compound  symmetry  case  functional  remark  surface energy σ [J/m^2]  observed
omega-phase Ti (10-10) surface  -  10.6 Å thick film  DFT-PBEsol  doubtful: it includes the strain energy of another functional's geometry  2.57  Ti (phase not stated): mean surface energy 1.7 J/m² (high temperature, printed temperature unit doubtful)
hexagonal TaV2Nb3N6 (10-10) surface  P-62m  13.0 Å thick film  MS2  doubtful: it includes the strain energy of another functional's geometry  3.09  -
B2 RuTi  Pm-3m  (110) surface, 17.2 Å film  DFT-r2SCAN  -  2.81  -
HfZrO4  P21/m  (010) surface, 5.4 Å film  DFT-PBEsol  -  1.79  -
L10 NiFe (110) surface  -  8.9 Å thick film  DFT-PBE  -  2.33  -
rhombohedral MgCdSTe (11-20) surface  R3m  4.3 Å thick film  SevenNet-0 (machine-learned potential)  -  0.21  -
rhombohedral Cd2PCl (11-20) surface  R3m  6.5 Å thick film  WC  doubtful: it includes the strain energy of another functional's geometry  0.34  -
GeSnSTe  R3m  (11-20) surface, 4.2 Å film  DFT (LDA)  doubtful: it includes the strain energy of another functional's geometry  0.32  -